Computed values

DFT-PBE gives PdPb2 (I4/mcm) a density of states within about 0.4 eV of the Fermi level of 0.483 states/eV per atom.
DFT-r2SCAN gives F substituting for N (site 4 of 6) in HfZrTiN3 (P3m1) (16.7% F) a density of states within about 0.4 eV of the Fermi level of 0.448 states/eV per atom.
r2SCAN+D3(BJ) predicts that the neutral Si vacancy (V_{Si}) (5-fold site) in IrLaSi3 (I4mm, #107) (periodic cell with 45 atoms) has a density of states within about 0.4 eV of the Fermi level of 0.301 states/eV per atom.
DFT (LDA) predicts that a neutral native Hf interstitial (Hf_{i}) in WHfN (P31m, #157) (periodic cell with 27 atoms) has a density of states within about 0.4 eV of the Fermi level of 0.370 states/eV per atom.
PBE+D3(BJ) predicts that substitutional Sc on the Ti site (Sc_{Ti}) (next to 6 Se) in Ti2SSe3 (P3m1, #156) (1 out of 8) has a density of states within about 0.4 eV of the Fermi level of 0.495 states/eV per atom.
DFT (LDA) gives substitutional Fe on the Ni site (Fe_{Ni}) (site 1 of 2) in Ni3CoSi8 (Pmmm, #47) (1 out of 6) (remark: doubtful) a density of states within about 0.4 eV of the Fermi level of 0.220 states/eV per atom.
DFT-PBEsol predicts that substitutional Al on the Sn site (Al_{Sn}) (site 8 of 10) in Sn5Ge (P1, #1) (1 out of 20) has a density of states within about 0.4 eV of the Fermi level of 0.166 states/eV per atom.
WC gives a neutral Si antisite on the Pd site (Si_{Pd}) in PdPtSi (I-4m2, #119) (periodic cell with 24 atoms) a density of states within about 0.4 eV of the Fermi level of 0.428 states/eV per atom.
WC predicts that Zr2RuC (P63/mmc) has a density of states within about 0.4 eV of the Fermi level of 0.636 states/eV per atom.
DFT-r2SCAN predicts that substitutional Na on the Hf site (Na_{Hf}) (site 3 of 4) in IrTi2ZrHf4Si8 (Pm, #6) (Na doping level: 25%) has a density of states within about 0.4 eV of the Fermi level of 0.362 states/eV per atom.
r2SCAN+rVV10 predicts that Cu5NiSn2 (Pmm2) has a density of states within about 0.4 eV of the Fermi level of 0.352 states/eV per atom.
LAK predicts that substitutional Pb on the Al site (Pb_{Al}) (next to 1 Co) in Al6Ag3Co (P3m1, #156) (1 out of 18) has a density of states within about 0.4 eV of the Fermi level of 0.274 states/eV per atom.
DFT-r2SCAN predicts that a neutral Li vacancy (site 3 of 3) in Li7Mg (P-6m2) (48-atom cell) has a density of states within about 0.4 eV of the Fermi level of 0.424 states/eV per atom.
DFT (LDA) gives the neutral S vacancy (Vac_{S}) (next to 3 Mo) in VMoS4 (P-6m2, #187) (periodic cell with 24 atoms) a density of states within about 0.4 eV of the Fermi level of 0.481 states/eV per atom, a net spin moment of the cell of 0.004 μB and a largest spin moment on one atom of 0.001 μB.
DFT-r2SCAN predicts that substitutional Co on the Cr site (Co_{Cr}) in Cr2CuSe4 (I41/amd, #141) (1 out of 8) has a density of states within about 0.4 eV of the Fermi level of 0.302 states/eV per atom, a spin polarisation near the Fermi level of 43.79 %, a net spin moment of the cell of 18.12 μB and a largest spin moment on one atom of 2.748 μB.
DFT-r2SCAN predicts that Ni4SiGe3 (P21/m, #11) has a density of states within about 0.4 eV of the Fermi level of 0.294 states/eV per atom.
vdW-DF-cx predicts that Ga substituting for Si (site 5 of 7) in MoSi7C8 (R3m) (14.3% Ga) (remark: doubtful: the average over energy may be far from the value at the Fermi level itself, and can even change the other way) has a density of states within about 0.4 eV of the Fermi level of 0.112 states/eV per atom.
DFT-PBEsol predicts that Si3CGe2 (Cm, #8) has a density of states within about 0.4 eV of the Fermi level of 0.145 states/eV per atom.
DFT-PBEsol predicts that a neutral S-on-Re antisite in MoRe3S4Te4 (R3m) (48-atom cell) has a density of states within about 0.4 eV of the Fermi level of 0.307 states/eV per atom.
PBE+D3(BJ) predicts that Sn4S3Se2Te3 (Pm, #6) has a density of states within about 0.4 eV of the Fermi level of 0.282 states/eV per atom.
DFT (LDA) gives substitutional Pt on the Ni site (Pt_{Ni}) in Cu3Ni2 (R-3m, #166) (Pt doping level: 7.14%) a density of states within about 0.4 eV of the Fermi level of 0.836 states/eV per atom.
optB86b-vdW gives Sn3SiGe4 (R3, #146) a density of states within about 0.4 eV of the Fermi level of 0.319 states/eV per atom.
AM05 predicts that substitutional I on the Te site (I_{Te}) in pyrite-type rhodium ditelluride (1 out of 16) has a density of states within about 0.4 eV of the Fermi level of 0.616 states/eV per atom.
LDA+SOC predicts that substitutional La on the Ca site (La_{Ca}) in C15 Al2Ca (Fd-3m, #227) (La doping level: 25%) has a density of states within about 0.4 eV of the Fermi level of 0.540 states/eV per atom.
DFT-PBE predicts that a neutral native O interstitial (O_{i}) in rutile ruthenium dioxide (periodic cell with 24 atoms) has a density of states within about 0.4 eV of the Fermi level of 0.653 states/eV per atom.
DFT-r2SCAN predicts that substitutional Al on the Si site (Al_{Si}) (site 8 of 8) in Ti7HfSi8 (Pm, #6) (Al doping level: 6.25%) has a density of states within about 0.4 eV of the Fermi level of 0.380 states/eV per atom.
optB88-vdW predicts that substitutional Y on the Ta site (Y_{Ta}) in a sheet of tantalum diselenide (Y doping level: 25%) (remark: doubtful: the average over energy may be far from the value at the Fermi level itself, and can even change the other way) has a density of states within about 0.4 eV of the Fermi level of 0.447 states/eV per atom.
DFT-PBE gives TaTiSi2 (R-3m, #166) a density of states within about 0.4 eV of the Fermi level of 0.568 states/eV per atom.
DFT-r2SCAN predicts that the neutral vanadium vacancy (Vac_{V}) in A15 IrV3 (Pm-3n, #223) (periodic cell with 32 atoms) has a density of states within about 0.4 eV of the Fermi level of 0.769 states/eV per atom.
PBE+D3(BJ) gives the neutral Se vacancy (V_{Se}) (site 6 of 8) in Mo2WTaSe8 (P3m1, #156) (periodic cell with 36 atoms) a density of states within about 0.4 eV of the Fermi level of 0.259 states/eV per atom.
DFT-PBE predicts that VTi3Si2Ge2 (Pmmm, #47) has a density of states within about 0.4 eV of the Fermi level of 0.686 states/eV per atom.
DFT-r2SCAN gives MoTiSe4 (P-6m2, #187) a density of states within about 0.4 eV of the Fermi level of 0.282 states/eV per atom.